Calculated properties

| formula | symmetry | case | theory | remark | result |
|---|---|---|---|---|---|
| Hf(OEt)4 adsorbed on hydroxylated α-Al2O3(0001), with 15.3 bridging OH per nm² | - | intact molecule, surface coverage 0.73 nm^-2 | r²SCAN+rVV10 | not checked against measurements; counts from the monomer, though the vapour can be largely dimers | adsorption energy E_ads (negative = exothermic) -2.02 eV |
| single Ga atom on freestanding monolayer 1H-TaS2 with a V_Ta defect | - | - | RPBE on rev-vdW-DF2 geometries | the same calculation in r2SCAN+rVV10 missed its lab check | binding energy at the global-minimum site with respect to the free atom, positive if bound 4.70 eV; energy at the top of the pass-through barrier, relative to the atom far from the sheet -2.40 eV; energy at the most stable site relative to an adatom on the pristine sheet -2.03 eV; energy of the penetration transition state referenced to the adatom on the pristine sheet 0.28 eV |
| gaseous Hdmpd | - | 10 Pa in 100 Pa of N2, Hdmpd: 2,4-dimethyl-1,3-pentadiene, dmpd: 2,4-dimethylpentadienyl | unimolecular rate theory on PBE0-D3(BJ) | the same calculation in ωB97M-V missed its lab check on main-group rates; faster routes may be missing | upper bound on the total one-step unimolecular decomposition rate constant, as log10(k/s⁻¹), at 100 °C -29.4; upper bound on the total one-step unimolecular decomposition rate constant, as log10(k/s⁻¹), at 200 °C -19.1; upper bound on the total one-step unimolecular decomposition rate constant, as log10(k/s⁻¹), at 300 °C -12.4; upper bound on the total one-step unimolecular decomposition rate constant, as log10(k/s⁻¹), at 400 °C -7.6; lower-limit temperature for total one-step unimolecular decomposition at 0.01 s⁻¹ 575 °C |
| initially bare Cu(111), then modified (added F: 1.5 per nm²) | - | recoil ejection of CuF from the surface, kick along the outward normal to the group CuF as a whole with ligands that it shared with its neighbours, which has 9 Cu-Cu and 2 F-Cu bonds to the surface and whose Cu lies 1.40 Å below the highest atom, 0.66 nm² cell at 0 K, one trajectory after a recoil of 5.423 eV | r²SCAN molecular dynamics | may be off, as the trajectory didn't conserve energy well | restoring force on CuF at 15.36 fs 1.66 eV/Å; restoring force on CuF at 30.81 fs 1.64 eV/Å; restoring force on CuF at 47.17 fs 1.45 eV/Å; restoring force on CuF at 66.33 fs 1.48 eV/Å; restoring force on CuF at 89.22 fs 1.09 eV/Å; restoring force on CuF at 115.37 fs 0.60 eV/Å |
| amorphous SiO2 surface with an OH density of 4.1 nm⁻² | - | reaction O-H* + MoCl5 → O-MoCl4* + HCl at a full inhibitor layer of 2,2,6,6-tetramethyl-3,5-heptanedione (enol) (bound by Hthd + OH* → C11H19O2* + H2O; 1.4 per nm²), less one molecule per cell,, surface cell area 1.45 nm², p = 10 Pa | transition-state theory on HSE06-D3(BJ)//r²SCAN+rVV10 | not checked against measurements; from a constrained structure, not a true saddle; one patch of a glass that a learned potential made; the products lie above the transition state; the slab has a lower form; with estimated vibrations | log10(r_net / s⁻¹) per site at 250 °C, competing reactions neglected 4.1; log10(r_net / s⁻¹) per site at 400 °C, competing reactions neglected 4.0; log10(r_net / s⁻¹) per site at 550 °C, competing reactions neglected 3.6 |
| diamond cubic Si | Fd-3m | B on Si's site next to a vacancy of Si, charge -1, C3v symmetry | HSE06 at r²SCAN's lattice | the ground state's spin is unsure | B–Si separation averaged over 3 neighbours of the defect's boron atom (64-site supercell) 2.043 Å |
| wurtzite GaN | P63mc | Cu on Ga's site, charge +1, spin 3/2, about C3v symmetry | r²SCAN on HSE06 geometries | - | total spin population on the Cu atoms 0.84 electrons; total spin population on the Ga atoms -0.01 electrons; total spin population on the N atoms 2.17 electrons |
| amorphous MoO3 with 4.1 OH per nm² (a model of molybdenum's native oxide) | - | reaction OH* + Hacac → acac* + H2O (Hacac = acetylacetone (enol)), 1.46 nm² cell | optB88-vdW//r²SCAN+rVV10 | not checked against measurements; one patch of a glass that a learned potential made | reaction energy from the separated reactants to the adsorbed products -0.70 eV; reaction energy between isolated reactants and isolated products 0.58 eV; overall reaction energy, separated reactants to separated products (annealed surface) -0.25 eV; desorption energy of the gaseous by-product 1.28 eV |
| surface reaction CH3CHC(O)CHC(ads) + O(ads) → CH3CC(O)CHC(ads) + OH(ads) on Ru(0001) | - | - | harmonic transition-state theory on optB88-vdW//rev-vdW-DF2 | the same calculation in rev-vdW-DF2 missed its lab check on barriers | log10 k_fwd (s⁻¹ per site, unit coverages) at 200 °C -5.4; log10 k_fwd (s⁻¹ per site, unit coverages) at 300 °C -2.1; log10 k_fwd (s⁻¹ per site, unit coverages) at 400 °C 0.3; log₁₀(k_−1/s⁻¹), reverse step, per site with θ = 1 for each reacting adsorbate, T = 300 °C 5.2 |
| monoclinic Ga2O3 | - | Ga vacancy, charge +1, spin 1, on the Ga site with 4 O at a mean 1.84 Å, about C1 symmetry, nucleus: Ga with 5 O at 1.88 to 2.05 Å, part of the defect, 3.5 Å from the atom with the most spin | PBEsol on HSE06 geometries | a lower, rearranged state exists; the state is in doubt; the isotropic part lacks core polarization | A_iso(⁶⁹Ga) -7.42 MHz; b(⁶⁹Ga) (axial hf term, A∥ = a + 2b) 0.34 MHz |
| baddeleyite-type HfO2 | - | Ni-on-Hf substitution, charge -1, spin 1/2, about C1 symmetry, nucleus: Ni with 6 O at 1.86 to 2.22 Å, part of the defect and with the most spin | HSE06 | the ground state is unsure | Voronoi atomic spin population ρ 1.025 electrons; integrated s spin density inside the atomic PAW sphere 0.007 electrons; atomic p spin population ρ_p (PAW sphere) 0.004 electrons; atomic d spin population ρ_d (PAW sphere) 1.003 electrons |
| GaAs | F-43m | ordered alloy with C on 1 of 8 Ga sites, neutral Ga7CAs8 cell of symmetry F-43m, in tension along [111], other stresses relaxed | r2SCAN | run without spin, though a magnetic state lies lower at the highest stress | E_strain at tensile strain ε = 10.6% 67.8 meV per atom; E_strain at tensile strain ε = 11.2% 74.2 meV per atom |
| clean (0001) surface of β-Si3N4 | - | Ru atom (bonded to H and 9 C, and to Si of the surface) of intact adsorbed RuCp2, θ = 0.67 nm⁻² | r²SCAN ΔSCF on r²SCAN+rVV10 geometries | not checked against measurements; the surface is metastable, as it has a lower form; partly dissociated, with a bond stretched by over 18%; less sure, as electrons probably drifted into a level that the hole pulls down; less sure for a transition metal in a compound | core-level Ru 3d5/2 binding-energy shift (relative to Ru bonded to 10 C in gaseous RuCp2) 1.67 eV; final-state (screening) part of the Ru 3d5/2 shift (relative to Ru bonded to 10 C in gaseous RuCp2) -1.54 eV |
| the gas-phase reaction InEt3 + NH3 → InEt2(NH2) + C2H6 | - | - | ωB97M(2)//PBE0-D3(BJ) | not checked against measurements | reaction enthalpy at 298 K -57.5 kJ/mol |
| atomic F adsorbed on bare tetragonal W2N(001), of the β-Mo2N type | - | θ = 0.68 nm⁻² | rev-vdW-DF2 | the clean slab may have lower forms; the surface is metastable, as it has a lower form; a bond of the surface opens | shortest F-W bond length between adsorbate and surface 1.94 Å |
| a 3-atom Ru cluster on bare InP(110) | - | lowest form found, including any reaction with the surface | r²SCAN+rVV10 | this method missed its lab check; an atom lies within the surface; it reacts with the surface, and a lower structure may well be missing | −E_form per atom of the adsorbed cluster, relative to isolated adatoms (positive = stable) 1.29 eV; formation energy per atom relative to the bulk metal 1.16 eV; average energy per atom needed to remove all atoms of the cluster from the surface to vacuum as free atoms 5.51 eV |